Formula & System & Functional & Remark & Bader charge on the attacked Si atom [e] & Partial charge (Bader) on the leaving N [e] \\
\hline
amorphous SiOCN (hydrogen content 11 at.%, cell composition Si₄₀O₄₀N₁₈C₁₀H₁₄) & reaction Si-N + HBr → Si-Br + H-N of one molecule with one Si-N bond, at one 1.75 Å bond picked for a low transition state and for a low product, with the attacked Si bonded to 2 O and 2 N, and the leaving N to 3 Si at angles of 125° and 126° to the bond, before the molecule comes & r2SCAN+rVV10 & the glass is a bond-switching model & 3.18 & -2.29 \\